At the DFT (r2SCAN) level, an In atom (neighbours O at 2.09, 2.11, 2.15, 2.15 and 2.31 Å; nearest metal In at 3.09 Å; 2.41 Å from the defect) at an O vacancy (charge +1; the missing O was bonded to 3 In; nearest metals In at 2.3 Å, In at 2.4 Å, In at 2.8 Å, In at 3.0 Å and In at 3.2 Å) in amorphous indium zinc oxide with an atomic In:Zn ratio of 5:1 (remark: not checked against measurements; a learned potential made the glass; it may ionize in a larger cell; this method's Ga and In couplings were 30 to 70% too small in two measured radicals; the isotropic part lacks core polarization; this form is never the stable one in HSE06) shows an isotropic ¹¹⁵In hyperfine coupling of 243 MHz, a principal ¹¹⁵In hyperfine value (smallest in size) of 233 MHz, a principal ¹¹⁵In hyperfine value (middle in size) of 234 MHz and a principal ¹¹⁵In hyperfine value (largest in size) of 262 MHz.